{"compound": "Y2ZnB2", "space_group": "Cmmm, #65", "method": "r2SCAN", "number of electrons in occupied 4d states per Y atom": 2.2, "yttrium 4d band centre (filled states only, Fermi level at zero) [eV]": -2.16, "number of electrons in occupied 3d states per Zn atom": 9.9, "zinc 3d band centre (filled states only, Fermi level at zero) [eV]": -7.21, "number of electrons in occupied 2p states per B atom": 2.6, "boron 2p band centre (filled states only, Fermi level at zero) [eV]": -3.26}
{"compound": "HfGa3Al2", "space_group": "Cmmm, #65", "method": "r2SCAN", "number of electrons in occupied 3p states per Al atom": 1.9, "aluminum 3p band centre (filled states only, Fermi level at zero) [eV]": -4.75}
{"compound": "BiTi8O7", "space_group": "Cmmm, #65", "method": "r2SCAN", "number of electrons in occupied 6s states per Bi atom": 1.7, "bismuth 6s band centre (filled states only, Fermi level at zero) [eV]": -12.25, "number of electrons in occupied 6p states per Bi atom": 3.6, "bismuth 6p band centre (filled states only, Fermi level at zero) [eV]": -3.60, "number of electrons in occupied 3d states per Ti atom": 2.6, "titanium 3d band centre (filled states only, Fermi level at zero) [eV]": -3.01}
{"compound": "Lu2MgGe2", "space_group": "P4/mbm", "method": "r2SCAN", "number of electrons in occupied 4p states per Ge atom": 3.2, "germanium 4p band centre (filled states only, Fermi level at zero) [eV]": -3.00}
{"compound": "tungsten bronze K2LaTa5O15", "method": "r2SCAN", "number of electrons in occupied 5d states per Ta atom": 2.3, "barycentre of the filled part of the Ta 5d band referenced to the valence band edge Ev [eV]": -3.87, "number of electrons in occupied 2p states per O atom": 4.9, "barycentre of the filled part of the O 2p band referenced to the valence band edge Ev [eV]": -2.40}
{"compound": "C12H16N2O2S", "space_group": "P-1, #2", "method": "r²SCAN+rVV10", "number of electrons in occupied 2p states per N atom": 3.6, "barycentre of the filled part of the N 2p band referenced to the valence band edge Ev [eV]": -4.61, "number of electrons in occupied 3p states per S atom": 1.5, "barycentre of the filled part of the S 3p band referenced to the valence band edge Ev [eV]": -7.31}
{"compound": "La7CoPt4", "space_group": "Cm, #8", "method": "r2SCAN", "number of electrons in occupied 5d states per La atom": 2.1, "lanthanum 5d band centre (filled states only, Fermi level at zero) [eV]": -2.23, "number of electrons in occupied 4f states per La atom": 0.2, "lanthanum 4f band centre (filled states only, Fermi level at zero) [eV]": -2.20, "number of electrons in occupied 3d states per Co atom": 8.0, "cobalt 3d band centre (filled states only, Fermi level at zero) [eV]": -1.50}
{"compound": "Ba3Cd2Sb4", "space_group": "C2/m, #12", "method": "r²SCAN+rVV10", "number of electrons in occupied 5p states per Sb atom": 4.5, "antimony 5p band centre (filled states only, Fermi level at zero) [eV]": -1.95}
{"compound": "CeGdSe4S2", "space_group": "Amm2, #38", "method": "r²SCAN+rVV10", "number of electrons in occupied 4p states per Se atom": 4.1, "selenium 4p band centre (filled states only, Fermi level at zero) [eV]": -3.25, "number of electrons in occupied 3p states per S atom": 4.6, "sulfur 3p band centre (filled states only, Fermi level at zero) [eV]": -3.08}
{"compound": "LaPdCuGe2", "space_group": "I-4m2", "method": "r2SCAN", "number of electrons in occupied 5d states per La atom": 2.2, "lanthanum 5d band centre (filled states only, Fermi level at zero) [eV]": -2.49, "number of electrons in occupied 4f states per La atom": 0.2, "lanthanum 4f band centre (filled states only, Fermi level at zero) [eV]": -1.98, "number of electrons in occupied 4d states per Pd atom": 9.3, "palladium 4d band centre (filled states only, Fermi level at zero) [eV]": -3.45}
{"compound": "C14H10ClN3Pt", "space_group": "C2/c, #15", "method": "r²SCAN+rVV10", "number of electrons in occupied 5d states per Pt atom": 8.4, "barycentre of the filled part of the Pt 5d band referenced to the valence band edge Ev [eV]": -2.11, "number of electrons in occupied 2p states per C atom": 2.7, "barycentre of the filled part of the C 2p band referenced to the valence band edge Ev [eV]": -5.46, "number of electrons in occupied 2p states per N atom": 3.4, "barycentre of the filled part of the N 2p band referenced to the valence band edge Ev [eV]": -5.83}
{"compound": "NiCu4Au3", "space_group": "I4/mmm, #139", "method": "r2SCAN", "number of electrons in occupied 3d states per Ni atom": 9.0, "nickel 3d band centre (filled states only, Fermi level at zero) [eV]": -1.12, "number of electrons in occupied 3d states per Cu atom": 9.8, "copper 3d band centre (filled states only, Fermi level at zero) [eV]": -2.54, "number of electrons in occupied 5d states per Au atom": 9.7, "gold 5d band centre (filled states only, Fermi level at zero) [eV]": -5.00}
{"compound": "Cu2PaF8", "space_group": "Fmm2, #42", "method": "r²SCAN+U", "number of electrons in occupied 3d states per Cu atom": 9.5, "barycentre of the filled part of the Cu 3d band referenced to the valence band edge Ev [eV]": -2.83, "number of electrons in occupied 6d states per Pa atom": 1.3, "barycentre of the filled part of the Pa 6d band referenced to the valence band edge Ev [eV]": -6.86, "number of electrons in occupied 5f states per Pa atom": 1.3, "barycentre of the filled part of the Pa 5f band referenced to the valence band edge Ev [eV]": -5.63}
{"compound": "TlUSeS2", "space_group": "Pmmn, #59", "method": "r²SCAN+rVV10", "number of electrons in occupied 4p states per Se atom": 4.3, "barycentre of the filled part of the Se 4p band referenced to the valence band edge Ev [eV]": -1.57, "number of electrons in occupied 3p states per S atom": 4.3, "barycentre of the filled part of the S 3p band referenced to the valence band edge Ev [eV]": -2.87}
{"compound": "Ca2NiPt3Sb4", "space_group": "P-4m2", "method": "r2SCAN", "number of electrons in occupied 5p states per Sb atom": 3.7, "antimony 5p band centre (filled states only, Fermi level at zero) [eV]": -3.95}
{"compound": "ScRh2B3", "space_group": "Cmcm", "method": "r2SCAN", "number of electrons in occupied 3d states per Sc atom": 1.7, "scandium 3d band centre (filled states only, Fermi level at zero) [eV]": -3.21, "number of electrons in occupied 4d states per Rh atom": 8.1, "rhodium 4d band centre (filled states only, Fermi level at zero) [eV]": -3.49, "number of electrons in occupied 2p states per B atom": 2.5, "boron 2p band centre (filled states only, Fermi level at zero) [eV]": -4.73}
{"compound": "Sc2CoNi3Si4", "space_group": "P-4m2, #115", "method": "r2SCAN", "number of electrons in occupied 3p states per Si atom": 3.1, "silicon 3p band centre (filled states only, Fermi level at zero) [eV]": -4.01}
{"compound": "Ta7Ir6B8", "space_group": "P6/m, #175", "method": "r2SCAN", "number of electrons in occupied 5d states per Ta atom": 3.9, "tantalum 5d band centre (filled states only, Fermi level at zero) [eV]": -4.00, "number of electrons in occupied 5d states per Ir atom": 7.8, "iridium 5d band centre (filled states only, Fermi level at zero) [eV]": -4.18, "number of electrons in occupied 2p states per B atom": 2.6, "boron 2p band centre (filled states only, Fermi level at zero) [eV]": -5.51}
{"compound": "Sr2Pd4GaGe3", "space_group": "P-4m2, #115", "method": "r2SCAN", "number of electrons in occupied 4s states per Ge atom": 1.5, "germanium 4s band centre (filled states only, Fermi level at zero) [eV]": -8.73, "number of electrons in occupied 4p states per Ge atom": 3.0, "germanium 4p band centre (filled states only, Fermi level at zero) [eV]": -2.98}
{"compound": "RhZn3", "space_group": "Pmmn", "method": "r2SCAN", "number of electrons in occupied 4d states per Rh atom": 8.9, "rhodium 4d band centre (filled states only, Fermi level at zero) [eV]": -2.51, "number of electrons in occupied 3d states per Zn atom": 10, "zinc 3d band centre (filled states only, Fermi level at zero) [eV]": -7.63}
{"compound": "CuAuTe2", "space_group": "C2/m, #12", "method": "r²SCAN+rVV10", "number of electrons in occupied 3d states per Cu atom": 9.7, "copper 3d band centre (filled states only, Fermi level at zero) [eV]": -3.18, "number of electrons in occupied 5d states per Au atom": 9.6, "gold 5d band centre (filled states only, Fermi level at zero) [eV]": -4.15, "number of electrons in occupied 5s states per Te atom": 1.9, "tellurium 5s band centre (filled states only, Fermi level at zero) [eV]": -11.75}
{"compound": "Ti3Mn", "space_group": "Cmcm, #63", "method": "r2SCAN", "number of electrons in occupied 3d states per Ti atom": 2.9, "titanium 3d band centre (filled states only, Fermi level at zero) [eV]": -1.38, "number of electrons in occupied 3d states per Mn atom": 5.7, "manganese 3d band centre (filled states only, Fermi level at zero) [eV]": -2.62}
{"compound": "C6H16Cl2N2O3", "space_group": "P2_1, #4", "method": "r²SCAN+rVV10", "number of electrons in occupied 2p states per N atom": 3.9, "barycentre of the filled part of the N 2p band referenced to the valence band edge Ev [eV]": -6.91, "number of electrons in occupied 3p states per Cl atom": 5.7, "barycentre of the filled part of the Cl 3p band referenced to the valence band edge Ev [eV]": -0.68}
{"compound": "Y2MnCo3Ge4", "space_group": "P-4m2", "method": "r2SCAN", "number of electrons in occupied 4s states per Ge atom": 1.4, "germanium 4s band centre (filled states only, Fermi level at zero) [eV]": -9.09, "number of electrons in occupied 4p states per Ge atom": 3.1, "germanium 4p band centre (filled states only, Fermi level at zero) [eV]": -3.31}
{"compound": "K2Na2NpS4", "space_group": "C2/m, #12", "method": "r²SCAN+rVV10", "number of electrons in occupied 3p states per K atom": 6.0, "barycentre of the filled part of the K 3p band referenced to the valence band edge Ev [eV]": -13.25, "number of electrons in occupied 6d states per Np atom": 2.3, "number of electrons in occupied 5f states per Np atom": 3.9, "barycentre of the filled part of the Np 5f band referenced to the valence band edge Ev [eV]": -0.63, "number of electrons in occupied 3p states per S atom": 5.0}
{"compound": "Ca3Ag2", "space_group": "Immm, #71", "method": "r2SCAN", "number of electrons in occupied 4d states per Ag atom": 9.9, "silver 4d band centre (filled states only, Fermi level at zero) [eV]": -5.05}
{"compound": "ZrMn2GeC", "space_group": "Cmcm", "method": "r2SCAN", "number of electrons in occupied 4p states per Ge atom": 3.2, "germanium 4p band centre (filled states only, Fermi level at zero) [eV]": -3.86, "number of electrons in occupied 2p states per C atom": 3.4, "carbon 2p band centre (filled states only, Fermi level at zero) [eV]": -3.99}
{"compound": "Hf2Zr2Ti3", "space_group": "C2/m", "method": "r2SCAN", "number of electrons in occupied 5d states per Hf atom": 3.1, "hafnium 5d band centre (filled states only, Fermi level at zero) [eV]": -1.57, "number of electrons in occupied 4d states per Zr atom": 3.3, "zirconium 4d band centre (filled states only, Fermi level at zero) [eV]": -1.47, "number of electrons in occupied 3d states per Ti atom": 2.8, "titanium 3d band centre (filled states only, Fermi level at zero) [eV]": -1.15}
{"compound": "Gd3Mg2Au3In", "space_group": "Amm2", "method": "r2SCAN", "number of electrons in occupied 5s states per In atom": 1.3, "indium 5s band centre (filled states only, Fermi level at zero) [eV]": -5.71, "number of electrons in occupied 5p states per In atom": 2.7, "indium 5p band centre (filled states only, Fermi level at zero) [eV]": -2.38}
{"compound": "C8H12ClCu", "space_group": "P-1, #2", "method": "r²SCAN+rVV10", "number of electrons in occupied 3d states per Cu atom": 9.6, "barycentre of the filled part of the Cu 3d band referenced to the valence band edge Ev [eV]": -1.29, "number of electrons in occupied 2p states per C atom": 3.2, "number of electrons in occupied 1s states per H atom": 0.7, "barycentre of the filled part of the H 1s band referenced to the valence band edge Ev [eV]": -4.90, "number of electrons in occupied 3p states per Cl atom": 5.6}
{"compound": "Y2Au4Al3", "space_group": "Cmce, #64", "method": "r2SCAN", "number of electrons in occupied 4d states per Y atom": 2.1, "yttrium 4d band centre (filled states only, Fermi level at zero) [eV]": -2.72, "number of electrons in occupied 5d states per Au atom": 9.6, "gold 5d band centre (filled states only, Fermi level at zero) [eV]": -5.56, "number of electrons in occupied 3p states per Al atom": 2.5, "aluminum 3p band centre (filled states only, Fermi level at zero) [eV]": -3.64}
{"compound": "HfTi2C3", "space_group": "Immm, #71", "method": "r2SCAN", "number of electrons in occupied 5d states per Hf atom": 2.9, "number of electrons in occupied 3d states per Ti atom": 2.7, "number of electrons in occupied 2p states per C atom": 3.3, "carbon 2p band centre (filled states only, Fermi level at zero) [eV]": -2.96}